Within r2SCAN, a free-standing 2D crystal of Pt3S2Te2Se2 is found to have a CBM depth below vacuum of 4.42 eV.

Within optB88-vdW, a free-standing 2D crystal of WMoS3Te (+1.6% biaxial strain in its plane) (remark: doubtful) is found to have a CBM depth below vacuum of 4.95 eV.

Within HSE06@PBE, a free-standing 2D crystal of indium monotelluride is found to have a CBM depth below vacuum of 3.69 eV.

Within PBEsol, a free-standing 2D crystal of cadmium bromide is found to have a CBM depth below vacuum of 3.85 eV.